DFT results

| compound | symmetry | functional | magnetic moment [Bohr magnetons per atom] |
|---|---|---|---|
| Co8Ni15B6 | Fm-3m | DFT (r2SCAN) | 0.57 |
| CuZr2N3 | R3m | DFT (r2SCAN) | 0.00 |
| Ag2FeSbC2O4F12 | Cm | r2SCAN+rVV10 | 0.23 |
| Ga6B | P-1 | DFT (r2SCAN) | 0.00 |